Calculated properties

According to r²SCAN on HSE06 geometries, Ca on Al's site next to a vacancy of Al in alpha-Al2O3 in R-3c (charge -3, spin 1/2, about C1 symmetry, nucleus: O with 3 Al at 1.79 to 1.91 Å, 2.2 Å from the atom with the most spin) has a quadrupole coupling eQVzz/h of ¹⁷O of 5.62 MHz and a net spin on the atom (in its Voronoi cell) of 0.247 electrons.